First-principles data

| Compound | Symmetry | Method | ⟨mh*⟩ [m_0] |
|---|---|---|---|
| Tl2HgGeS4 | I-42m, tetragonal | r²SCAN+rVV10, averaged at 300 K | 0.79 |
| CaGeO3 wollastonite | - | r²SCAN, averaged at 300 K | 12.42 |